DFT results

## Ge1 Si5 Ti3 (space group C2, no. 5)
vdW-DF-cx results
remark: doubtful: it includes the strain energy of another functional's geometry
energy of mixing from TiSi2 and TiGe2 in the P6222 structure: 12.35 meV/atom